DFT results

crystal; symmetry; system; method; remark; result; measured
MgPt2In; I4/mmm, no. 139; +3% (001) biaxial strain; DFT (LDA); -; "near-Fermi-level density of states (DOS, window half-width ≈ 0.2 eV) 0.434 states/eV per atom; Fermi-surface average of vF 6.752 10⁵ m/s; strain energy per atom 15.37 meV per atom; average in-plane stress (σxx + σyy)/2 (tensile > 0) 3.403 GPa"; -
B3 zinc oxide; -; ε_[001] = +2.4%, uniaxial; PBEsol0; -; calculated bandgap energy 3.03 eV; unstrained ZnO (zinc blende, F-43m): band gap = 3.27 eV
ordered Cd0.8Hg0.2S; I-4m2, no. 119; -; hybrid DFT (HSE06); -; calculated direct gap Eg,dir 1.675 eV; -
RhIn2; Cmc21; +3% uniaxial strain along [001], other dimensions held; MS-B86bl; -; near-Fermi-level density of states (DOS, window half-width ≈ 0.2 eV) 0.372 states/eV per atom; -
Ba5Mg; P-62m, no. 189; -; HISS+SOC; -; calculated bandgap energy 0.00 eV; -
ordered SnS0.4Se0.4Te0.2; R3m, no. 160; -2.4% (10-10) biaxial strain; PET-OMat-S (machine-learned potential); -; lowest optical phonon frequency at Γ (imaginary shown as negative) 37.37 cm^-1; -
BaZnGe; P6_3/mmc, no. 194; biaxially strained by +2.4% in the (0001) plane, cell otherwise fixed; HSEsol; -; calculated bandgap energy 0.00 eV; -
Ru2GeSb; Pmc2_1, no. 26; -; DFT-PBEsol; without LO-TO splitting; maximum zone-center phonon frequency (no LO-TO splitting) 281 cm^-1; -
CdInGaSe2Te2; C2, no. 5; -; DFT-PBEsol; -; lowest optical phonon frequency at Γ (imaginary shown as negative) 48.07 cm^-1; -
ordered TiNbSe0.5S0.5; Imma, no. 74; +3.38% shear, axes [010] and [001]; BEEF-vdW; -; "near-Fermi-level density of states (DOS, window half-width ≈ 0.4 eV) 0.668 states/eV per atom; strain energy per atom 1.319 meV per atom; τ 0.665 GPa"; -
AuInTe4; C2/m, no. 12; biaxially strained by +3% in the (001) plane, cell otherwise fixed; hybrid DFT (HSE06); -; "near-Fermi-level density of states (DOS, window half-width ≈ 0.2 eV) 0.112 states/eV per atom; strain energy per atom 12.52 meV per atom; average in-plane stress (σxx + σyy)/2 (tensile > 0) 1.960 GPa"; -
Ge3C; C2/m; -; DFT (LDA); -; volume per atom 16.1 Å³/atom; -
TiZr2N3; P6_3/mmc, no. 194; -; DFT-PBEsol; -; near-Fermi-level density of states (DOS, window half-width ≈ 0.4 eV) 0.478 states/eV per atom; -
Ti6PtPd; Pm-3, no. 200; -; SCAN+rVV10; -; near-Fermi-level density of states (DOS, window half-width ≈ 0.2 eV) 1.198 states/eV per atom; -
YScO4; Cm; +2% biaxial strain in the (010) plane, other dimensions held; hybrid DFT (HSE06); -; calculated direct gap Eg,dir 5.455 eV; -
ordered Ge0.5Si0.5C; P-4m2, no. 115; under 8 GPa pressure; DFT-PBEsol; without LO-TO splitting; maximum zone-center phonon frequency (no LO-TO splitting) 813 cm^-1; -
Zr2PdBi3; P-4m2, no. 115; -; DFT (r2SCAN); without LO-TO splitting; maximum zone-center phonon frequency (no LO-TO splitting) 164 cm^-1; -
SnGe3S2Se2; R3m; -; DFT (r2SCAN); doubtful: it relaxed to a cell whose proportions differ from the given one's by over 8%; formation energy from the elements -0.23 eV per atom; -
MgCr2SnO6; R3, no. 146; constrained to the MnCr2SnO6 lattice; AM05; -; net spin moment 0.60 μB/atom; -
MgHf3N; Pm-3m, no. 221; -; DFT-PBEsol; -; lowest optical phonon frequency at Γ (imaginary shown as negative) 131.2 cm^-1; -
Hf2ZrSSe5; Cm, no. 8; -; HSE06+D3; without LO-TO splitting; maximum zone-center phonon frequency (no LO-TO splitting) 299 cm^-1; -
SrCa2In2As4; C2/m, no. 12; -; DFT-PBEsol; doubtful: the gap is so narrow that the bands may be inverted; conduction-band effective mass 0.29 m0; -
Cs6Au4BrCl; I4/mmm; -; DFT-PBEsol; -; ε(0) 9.1; -
NiZnTe; P4/nmm, no. 129; -; r2SCAN+rVV10; -; formation energy from the elements -0.12 eV per atom; -